Li at an interstitial site in NbN (niobium mononitride) (P-6m2) was studied in r²SCAN, where its Bader charge of Li equals 0.76 e, its magnetic moment of Li equals 0 μB, its relaxation volume equals 6.3 Å³ and its shortest Li-N distance equals 1.75 Å.